First-principles data

ZnEt2 adsorbed on Ge(111), with one Cl on each top Ge atom (coverage 0.80 per nm², reacted: split into ZnC2H5Cl (with Cl from the surface, unbound) and C2H5 (on Ge), 1 Zn-C bond opened) was studied in RPBE-D3//r²SCAN+rVV10 (remark: not checked against measurements; other products may be lower), where its reactive adsorption energy from the gas (negative if exothermic) equals -1.32 eV. An O atom (bonded to 4 In; 3.31 Å from the defect) at an O vacancy holding one H (charge +1; as H on metal; the missing O was bonded to 1 In and 3 Zn; nearest metals Zn at 1.7 Å, In at 1.9 Å, Zn at 2.2 Å, Zn at 2.7 Å and In at 3.3 Å) in a-InZnO (In:Zn = 1:2) was studied in r²SCAN (remark: such values missed their lab check; a learned potential made the glass), where its quadrupole coupling C_Q of ¹⁷O equals -2.77 MHz and its field-gradient asymmetry η equals 0.46. Within r²SCAN-D4//ωB97X-D3(BJ), the addition reaction W((CH3)3CN)2(N(CH3)2)2 + N2H4 → W((CH3)3CNH)((CH3)3CN)(N(CH3)2)2(NH2NH) in the gas phase (remark: not checked against measurements) is found to have an activation enthalpy at 298 K (from separated reactants, singlet path) of 63.4 kJ/mol. Within optB86b-vdW on r²SCAN geometries, vacancy-mediated lanthanum diffusion in HfN in Fm-3m (substitutional on the Hf site, paired with V_Hf) (remark: not checked against measurements) is found to have a solute-vacancy binding energy (positive if they attract) of 0.03 eV. Within r²SCAN with HSE06 band edges, vanadium substituting for yttrium in trigonal YOF (dopant-favourable growth limit, (Δμ_V, Δμ_Y) = (-0.57, -3.81) eV with respect to the elements) (remark: not checked against measurements) is found to have a formation energy with Fermi level at valence band top (charge +2) of -4.39 eV, a formation energy with Fermi level at valence band top (charge +1) of -1.92 eV, a formation energy with Fermi level at valence band top (charge 0) of 1.26 eV, a formation energy with Fermi level at valence band top (charge -1) of 6.12 eV, a formation energy with Fermi level at valence band top (charge -2) of 12.12 eV and a formation energy with Fermi level at valence band top (charge -3) of 18.44 eV. Within HSE06 on r²SCAN geometries, an O atom (bonded to 1 Ga and 3 Zn; 2.14 Å from the defect) at interstitial H (charge -1; as a hydroxyl; nearest metals Zn at 2.4 Å, Zn at 2.4 Å, Zn at 2.5 Å, Ga at 2.6 Å and Zn at 2.8 Å) in amorphous Ga-Zn oxide (Ga:Zn = 1:5) (remark: such values missed their lab check; a learned potential made the glass; metals trap two of the electrons, and in HSE06 such forms are almost never as stable as charge +1) is found to have a quadrupole coupling C_Q of ¹⁷O of 2.61 MHz. Within r²SCAN, vacancy-mediated zinc diffusion in Ta2C in P-3m1 (substitutional on the Ta site, paired with V_Ta) (remark: not checked against measurements) is found to have a solute-vacancy binding energy (positive if they attract) of 0.79 eV. Within HSE06 ΔSCF on r²SCAN+rVV10 geometries, a C atom (in C2H5; bonded to 3 H and C) of the adsorbed product of the step ZnEt* → Zn* + Et* (earlier: ZnEt2 dissociates at its bond to Et) on bare, unpassivated (-111) surface of the monoclinic polymorph of ZrO2 (coverage 0.75 × 10¹⁴ cm⁻²) (remark: not checked against measurements; the product may have lower forms) is found to have a core-level C 1s binding-energy shift (relative to C bonded to 3 H and C in gaseous ZnEt2) of -0.99 eV. Within r²SCAN on r²SCAN+rVV10 geometries, Br_Se-substituted γ-InSe (R3m) at an Br fraction of 3.12% on the Se site, 5.3×10²⁰ cm⁻³ (layered bulk, ordered neutral dopant array, 3m site with 3 nearest In in its layer's upper half along z, undoped-host r2SCAN+rVV10 cell, no SOC) (remark: the same calculation in HSE06 missed its lab check; another form is close in energy, and other methods may prefer it) is found to have a rise of the absorption edge (undoped host with as many electrons in rigid bands) of 0.881 eV, an optical effective mass (undoped host with as many electrons in rigid bands) of 0.345 m_e and a unscreened plasma energy (undoped host with as many electrons in rigid bands) of 1.46 eV. CH3CH2CH* → CH3CH2C* + H* on Si-terminated HfSi(210) (b < c < a) was studied in r²SCAN+rVV10//rev-vdW-DF2 (remark: the same calculation in rev-vdW-DF2 missed its lab check), where its activation barrier from the adsorbed reactant equals 1.17 eV. An interstitial hydrogen atom next to titanium substituting for gallium in β-Ga2O3 (charge +1, at a 6-fold site of Ga, C1 symmetry, local vibrational mode: the highest of 2, mainly a stretch of O-H) was studied in r²SCAN (remark: rough, as the stretch pulls hard on its neighbours), where its harmonic wavenumber equals 3381 cm-1, its harmonic wavenumber (D in place of the defect's H) equals 2462 cm-1 and its harmonic wavenumber (¹⁸O in place of ¹⁶O at an O 0.98 Å from the defect's H) equals 3370 cm-1. Within rev-vdW-DF2//r²SCAN+rVV10, the β-Si3N4(10-10) surface bearing 4.5 NH2 and 4.5 NH per nm², with 0.8 HF per nm² adsorbed (lateral cell area of 1.32 nm²) is found to have a shift of the vacuum level from the unmodified surface (against the potential deep in the slab) of -0.12 eV.